DFT results

| crystal | symmetry | system | theory | remark | result |
|---|---|---|---|---|---|
| BaPd2Ga | No. 166 | - | DFT-HSE06 | - | computed VBM–CBM gap 0.0 eV |
| CaMg5P4 | No. 164 | - | DFT-PBEsol | - | electron effective mass 0.41 m_e |
| Ca4AuCu | No. 97 | +2% biaxial strain in the (001) plane, other dimensions held | DFT (LDA) | - | average DOS within approximately ±0.2 eV of the Fermi level 0.754 states/eV per atom |
| La4Se3SCl4 | No. 6 | -1.2% biaxial strain in the (001) plane | optB88-vdW | - | computed VBM–CBM gap 1.5 eV |
| Nb5Cu | No. 65 | on the lattice of V5Cu | DFT-PBEsol | without LO-TO splitting | highest optical phonon frequency at Γ 359 cm^-1 |
| SrZnSn | No. 194 | - | DFT (LDA) | doubtful: it includes the strain energy of another functional's geometry | enthalpy of formation -0.5 eV per atom |
| AuZn2 | No. 12 | - | DFT-PBEsol | - | bulk modulus K 120 GPa |
| Sr2ScAlO6 | No. 225 | - | DFT (LDA) | - | enthalpy of formation -3.1 eV per atom |
| SnSc4Te7 | No. 164 | - | rVV10 | - | cell volume per atom 31 Å^3/atom |
| ZnSnBi2 | I-42d | +0.75% uniaxial strain along [001] | PET-OMat-S (machine-learned potential) | - | cell volume per atom 36 Å^3/atom |
| Sc3CoIn2 | No. 123 | - | DFT-HSE06 | - | enthalpy of formation -0.6 eV per atom |
| LiAlSe2O8 | C2/m | - | SevenNet-0+D3(BJ) (machine-learned potential) | - | cell volume per atom 11 Å^3/atom |